Simulation summary

DFT-LDA predicts that a cubic barium dichloride(111) slab in Fm-3m (16.7 Å film) has a surface energy of 0.27 J m-2.

MEAM (force field) predicts that a CoCu(001) slab in Pmmn (10.0 Å film) has a surface energy of 1.50 J m-2.

DFT (PBE) predicts that a beta-AgMgSb(100) slab (6.7 Å film) has a surface energy of 0.48 J m-2.

PBE+D3 gives a rock-salt magnesium telluride(001) slab (14.9 Å film) (remark: doubtful: it includes the strain energy of another functional's geometry) a surface energy of 0.45 J m-2.

PET-OMat-S (machine-learned potential) gives the (100) surface of YFe2B2 in I4/mmm (5.4 Å film) a surface energy of 2.48 J m-2.

DFT-LDA gives a LiZn(001) slab in Fd-3m (7.4 Å film) a surface energy of 1.08 J m-2.

DFT (PBE) predicts that an α-trilithium nitride(10-10) slab (18.8 Å film) (remark: doubtful: it includes the strain energy of another functional's geometry) has a surface energy of 0.47 J m-2.

rigid-ion Morse (force field) predicts that an ordered Sn0.5Ge0.5O2(010) slab in P2_12_12 (5.1 Å film) has a surface energy of 1.71 J m-2.

SevenNet-0 (machine-learned potential) gives the (11-20) surface of SnCSi in P3m1 (3.6 Å film) a surface energy of 1.04 J m-2.

PW91 gives a tetragonal tin monophosphide(100) slab (5.7 Å film) (remark: doubtful: it includes the strain energy of another functional's geometry) a surface energy of 0.62 J m-2.

PET-OMat-S (machine-learned potential) predicts that the (11-20) surface of w-BN in P63mc (3.8 Å film) has a surface energy of 2.52 J m-2.

DFT (PBE) gives an AlBNP(11-20) slab in P3m1 (6.3 Å film) a surface energy of 1.23 J m-2.

DFT (PBEsol) predicts that the (110) surface of PdNi3 in Pmmm (8.3 Å film) has a surface energy of 2.00 J m-2.

DFT (PBE) gives a Ti2CN(110) slab in P4/mmm (6.4 Å film) (remark: doubtful: it includes the strain energy of another functional's geometry) a surface energy of 1.35 J m-2.

PET-OMat-S (machine-learned potential) predicts that a NiFe(11-20) slab in P-6m2 (6.2 Å film) has a surface energy of 2.41 J m-2.

PET-OMat-S (machine-learned potential) predicts that a Mo5As4(110) slab in I4/m (13.5 Å film) has a surface energy of 0.83 J m-2.

DFT (PBE) gives a NiCu2(010) slab in Immm (8.8 Å film) (remark: doubtful: it includes the strain energy of another functional's geometry) a surface energy of 1.72 J m-2.

revPBE gives a fluorite-type cobalt disilicide(111) slab in Fm-3m (18.4 Å film) (remark: doubtful: it includes the strain energy of another functional's geometry) a surface energy of 1.45 J m-2.

DFT (PBE) predicts that a ruthenia(100) slab in P4_2/mnm (4.5 Å film) (remark: doubtful: it includes the strain energy of another functional's geometry) has a surface energy of 1.38 J m-2.

DFT (PBEsol) predicts that a HfWN2(11-20) slab in P-6m2 (8.8 Å film) has a surface energy of 2.64 J m-2.

DFT-LDA predicts that the (100) surface of NaN3 in C2/m (11.8 Å film) (remark: doubtful: it includes the strain energy of another functional's geometry) has a surface energy of 0.25 J m-2.

DFT (PBE) gives an AlBN2(010) slab in Pmc2_1 (5.0 Å film) (remark: doubtful: it includes the strain energy of another functional's geometry) a surface energy of 2.62 J m-2.

r2SCAN meta-GGA gives an indium gallium zinc oxide(11-20) slab in R3m (8.2 Å film) a surface energy of 1.25 J m-2.

DFT-LDA predicts that a SnCSi6(11-20) slab in R3m (11.2 Å film) (remark: doubtful: it includes the strain energy of another functional's geometry) has a surface energy of 1.06 J m-2.